Computed values

* V2WTiO8 in P2, 1 + 1 superlattice: r²SCAN magnetic moment per atom 0.33 Bohr magnetons per atom
* FeCrC2 in P-6m2: r²SCAN magnetic moment per atom 0.93 Bohr magnetons per atom
* NiCoFe2Mn2 in P4mm, 2 + 2 superlattice: PBEsol magnetic moment per atom 2.00 Bohr magnetons per atom
* PdCuNi2Co2 in P3m1, 1 + 1 superlattice: RPBE magnetic moment per atom 0.85 Bohr magnetons per atom
* CrPI, isolated sheet, two layers, turned 180°, P over a hollow: rSCAN magnetic moment per atom 0.67 Bohr magnetons per atom
* NiClBr, isolated sheet: PBEsol+U magnetic moment per atom 0.67 Bohr magnetons per atom
* Pd2PtMnFe4 in Pmmm, 2 + 2 superlattice: PBEsol (remark: doubtful) magnetic moment per atom 1.71 Bohr magnetons per atom
* NiCoRu in P3m1: LDA magnetic moment per atom 0.60 Bohr magnetons per atom
* ordered MnCoSb0.5As0.5 in P-4m2, 1 + 1 superlattice: optB86b-vdW magnetic moment per atom 1.00 Bohr magnetons per atom
* Cu4PtNiCo2 in P4mm, 1 + 1 superlattice: SCAN magnetic moment per atom 0.56 Bohr magnetons per atom
* VHfO4 in I-4m2: r²SCAN magnetic moment per atom 0.17 Bohr magnetons per atom
* Mn2SbAs in P-6m2, 1 + 1 superlattice: PBEsol magnetic moment per atom 1.36 Bohr magnetons per atom
* VTaO4 in I-4m2: PBE+U magnetic moment per atom 0.33 Bohr magnetons per atom
* MnFeCoNi in Pmmm, 2 + 2 superlattice: PBE magnetic moment per atom 1.94 Bohr magnetons per atom; vs experiment: MnFeCoNi (fcc, Fm-3m): saturation moment per atom = 0.19 μB (as-cast, not at 0 K)
* rutile vanadium dioxide in P4_2/mnm: PBE magnetic moment per atom 0.33 Bohr magnetons per atom
* CrPCl, sheet, two layers, turned 180°, P over Cl: r2SCAN+rVV10 magnetic moment per atom 0.67 Bohr magnetons per atom
* Fe4CoCuNi2 in P4/mmm, 1 + 1 superlattice: PBEsol magnetic moment per atom 1.65 Bohr magnetons per atom
* chromium disulfide (CrS2) in I-42d: TPSS magnetic moment per atom 0.67 Bohr magnetons per atom
* FePtNi2 in Pmm2: LDA magnetic moment per atom 1.17 Bohr magnetons per atom
* cobalt bromide (CoBr2), isolated sheet, two layers, parallel, Br over Co: vdW-DF2 magnetic moment per atom 1.00 Bohr magnetons per atom
* Cu2PtNiCo4 in P2/m, 1 + 1 superlattice: PBE magnetic moment per atom 0.94 Bohr magnetons per atom
* ordered VS0.5Se0.5Te in P3m1: r2SCAN+rVV10 magnetic moment per atom 0.32 Bohr magnetons per atom
* VS2, sheet, two layers, turned 180°, S over a hollow: LDA magnetic moment per atom 0.04 Bohr magnetons per atom
* NiFeHf in P-4m2, 2 + 2 superlattice: PBE magnetic moment per atom 0.50 Bohr magnetons per atom
* iron(II) iodide (FeI2), isolated sheet: r²SCAN magnetic moment per atom 1.33 Bohr magnetons per atom
* infinite-layer FeCaO2 in P4/mmm: revPBE magnetic moment per atom 0.72 Bohr magnetons per atom
* iron(II) bromide (FeBr2), isolated sheet, two layers, parallel, Br over a deeper Br: PBEsol magnetic moment per atom 1.33 Bohr magnetons per atom
* NiFe3 in P4/mmm: rSCAN magnetic moment per atom 2.26 Bohr magnetons per atom
* Ni2In-type NiFeGe: optB86b-vdW magnetic moment per atom 0.72 Bohr magnetons per atom
* Heusler TiMnCo2 in Fm-3m: RPBE magnetic moment per atom 1.24 Bohr magnetons per atom
* EuGe2 in P6/mmm: r²SCAN magnetic moment per atom 2.31 Bohr magnetons per atom
* VGeO4 in Cmmm, 1 + 1 superlattice: PBE magnetic moment per atom 0.16 Bohr magnetons per atom